{"compound": "h-BN", "space_group": "P63/mmc", "system": "+3% uniaxial strain along [1-100], other dimensions held", "method": "GFN1-xTB (tight binding)", "total energy per atom referenced to zero strain [meV/atom]": 20.62, "σ (uniaxial, tension positive) [GPa]": 23.32}
{"compound": "CrMnSi2", "space_group": "P21", "system": "+3% uniaxial strain along [010], other dimensions held", "method": "SevenNet-l3i5 (machine-learned potential)", "total energy per atom referenced to zero strain [meV/atom]": 8.511, "σ (uniaxial, tension positive) [GPa]": 7.343}
{"compound": "Ge7C", "space_group": "P3m1", "system": "-0.8% biaxial strain in the (0001) plane", "method": "revTPSS", "remark": "doubtful: the k-mesh, or the interpolation on it, may be too coarse", "electronic density of states near the Fermi level (within about 0.2 eV) [states/eV per atom]": 0.097}
{"compound": "Sb4PO4I", "space_group": "C2/m", "method": "DFT (LDA)", "remark": "doubtful: it includes the strain energy of another functional's geometry", "formation energy per atom [eV atom⁻¹]": -0.99}
{"compound": "WO3", "space_group": "Pm-3m", "system": "+2% biaxial strain in the (110) plane, other dimensions held", "method": "DFT-PBE", "remark": "without LO-TO splitting", "top zone-centre optical mode [cm-1]": 541}
{"compound": "MnB2", "space_group": "P6/mmm", "system": "+6.75% shear strain between [11-20] and [0001]", "method": "WC", "remark": "not the ground state", "net magnetic moment μ [Bohr magnetons per atom]": 0.61, "experiment": "unstrained MnB2 (P6/mmm): saturation moment per atom = 0.19 μB (per Mn atom, corrected for Mn3B4 impurity)"}
{"compound": "ordered PbSe0.25Te0.75", "space_group": "R-3m", "system": "+2.4% biaxial strain in the (0001) plane", "method": "GFN1-xTB (tight binding)", "total energy per atom referenced to zero strain [meV/atom]": 7.701, "avg. in-plane stress (+ = tension) [GPa]": 1.813}
{"compound": "ordered PbHgS0.5Se1.5", "space_group": "Pm", "method": "DFT-PBE", "density ρ [g/cm^3]": 7.475, "mean distance to the closest neighbouring atom [Å]": 2.734, "unit-cell parameter a [Å]": 7.408, "b-axis length [Å]": 4.334, "cell length c [Å]": 7.504, "conventional unit-cell parameter β [deg]": 90.12}
{"compound": "TaVN2", "space_group": "P-6m2", "system": "+1% biaxial strain in the (0001) plane", "method": "PET-OMAD-S (machine-learned potential)", "softest optical mode frequency at q = 0 (negative if unstable) [cm-1]": 210.8}
{"compound": "Zn3S2Se", "space_group": "P3m1", "method": "HSE06@PBE", "calculated Eg [eV]": 2.59}
{"compound": "ordered LiTa0.5Nb0.5O3", "space_group": "R3", "method": "DFT-PBE", "calculated Eg [eV]": 3.39}
{"compound": "FeNiO2", "space_group": "C2/m", "method": "DFT-PBE", "remark": "doubtful", "electronic density of states near the Fermi level (within about 0.4 eV) [states/eV per atom]": 0.706}
{"compound": "B2AsSb", "space_group": "P-4m2", "system": "+2% biaxial strain in the (001) plane, other dimensions held", "method": "WC", "remark": "without LO-TO splitting", "top zone-centre optical mode [cm-1]": 641}
{"compound": "BaCdBiF", "space_group": "P4/nmm", "method": "PET-MAD-S 1.6 (machine-learned potential)", "formation energy per atom [eV atom⁻¹]": -1.96}
{"compound": "MgZn6O7", "space_group": "C2/m", "system": "-1.2% uniaxial strain along [010]", "method": "rigid-ion Morse (force field)", "average volume per atom [A^3/atom]": 9.1}
{"compound": "TiV3O8", "space_group": "Cm", "method": "rSCAN", "calculated Eg [eV]": 0.00}